formula  space group  method  result
Ni-Cu-Zn compound NiCu5Zn2  No. 123  r2SCAN meta-GGA  ⟨q_Bader⟩(Ni) -0.16 e; ⟨q_Bader⟩(Cu) -0.07 e; ⟨q_Bader⟩(Zn) 0.25 e
Er-Co-Al compound Er2Co2Al  No. 71  r2SCAN meta-GGA  ⟨q_Bader⟩(Er) 1.37 e; ⟨q_Bader⟩(Co) -1.57 e; ⟨q_Bader⟩(Al) 0.40 e
lanthanum platinum silicide LaPtSi3  No. 107  r2SCAN meta-GGA  ⟨q_Bader⟩(La) 1.59 e; ⟨q_Bader⟩(Pt) -1.90 e; ⟨q_Bader⟩(Si) 0.11 e
Ti-Au-In compound TiAuIn  No. 216  r2SCAN meta-GGA  ⟨q_Bader⟩(Ti) 1.49 e; ⟨q_Bader⟩(Au) -1.79 e; ⟨q_Bader⟩(In) 0.30 e
hafnium telluride Hf2Te3  No. 11  r2SCAN+rVV10  ⟨q_Bader⟩(Hf) 1.56 e; ⟨q_Bader⟩(Te) -1.04 e
Pd-Cu-Au compound Pd2CuAu3  No. 65  r2SCAN meta-GGA  ⟨q_Bader⟩(Pd) 0.04 e; ⟨q_Bader⟩(Cu) 0.41 e; ⟨q_Bader⟩(Au) -0.16 e
AgBrCsF  No. 186  r2SCAN+rVV10  ⟨q_Bader⟩(Cs) 0.87 e; ⟨q_Bader⟩(Ag) 0.53 e; ⟨q_Bader⟩(Br) -0.58 e; ⟨q_Bader⟩(F) -0.83 e
La-Ag-Zn-Al compound La2Ag3ZnAl4  No. 115  r2SCAN meta-GGA  ⟨q_Bader⟩(La) 1.51 e; ⟨q_Bader⟩(Ag) -1.88 e; ⟨q_Bader⟩(Zn) -0.83 e; ⟨q_Bader⟩(Al) 0.86 e